[r2SCAN] hexagonal BN, Si–O defect pair (Si_B–O_N), defect charge -2, point-group symmetry C1, measured lattice constants: shortest O–B bond length at the defect = 1.347 Å, net spin magnetic moment = 0 μ_B
[r2SCAN+rVV10] α-cristobalite SiO2(101) slab with single (Q3) silanols at a coverage of 4.9 nm⁻², O atom (in a molecule with no bond to the surface; bonded to B and C; accepting an H bond from O; one of 3 alike) of intact adsorbed B(OMe)3, areal coverage of 0.61 per square nanometer: bonded O–B distance = 1.37 Å, bonded O–C distance = 1.44 Å, H···acceptor distance of the hydrogen bond accepted from O = 1.85 Å, height above the topmost non-hydrogen atom of the adsorbate-free surface = 1.6 Å
[HSE06 at r2SCAN's lattice] zinc-blende GaAs in F-43m, B on Ga's site next to O on As's site, charge -1, Cs symmetry: O–B bond length at the defect (64-site supercell, single k-point) = 1.306 Å